Calculated properties

Within r2SCAN+SOC, AlAg2CsF6 (space group R-3) is found to have a valence-band spin-splitting energy of 0.00 meV, a linear spin-splitting coefficient for holes of 0.00 eV Å, a spin splitting of the conduction band of 0.00 meV and a linear spin-splitting coefficient of the conduction band of 0.00 eV Å.
Within r2SCAN+SOC, TiSnO4 (space group Cm) is found to have a valence-band spin-splitting energy of 0.00 meV and a spin splitting of the conduction band of 0.00 meV.